First-principles data

Formula & Space group & Functional & Result \\
\hline
SrVSeO$_{6}$ & #163 & r2SCAN & 3d orbital population per V atom (occupied states) 2.9; occupied V 3d band center relative to the valence band maximum -3.68 eV; 4p orbital population per Se atom (occupied states) 1.4; occupied Se 4p band center relative to the valence band maximum -7.81 eV; 2p orbital population per O atom (occupied states) 4.8; occupied O 2p band center relative to the valence band maximum -4.03 eV \\
Ba$_{2}$Pt$_{2}$Sb & #15 & r2SCAN+rVV10 & Ba 5d partial density of states at the Fermi level per eV per Ba atom 0.41; Pt 5d partial density of states at the Fermi level per eV per Pt atom 0.51; Sb 5s partial density of states at the Fermi level per eV per Sb atom 0.025; Sb 5p partial density of states at the Fermi level per eV per Sb atom 0.93 \\